Computed values

DFT-LDA gives hexagonal manganese diboride (P6/mmm, hexagonal) (+2.4% axial strain along [0001] at fixed cross-section) a stress along the uniaxial loading direction (positive for tension) of 8.222 GPa. GGA-PBEsol gives tetragonal Cu4Al3 (I4/mmm, tetragonal) (+1% [001] uniaxial strain) (remark: doubtful) a stress along the uniaxial loading direction (positive for tension) of 0.957 GPa.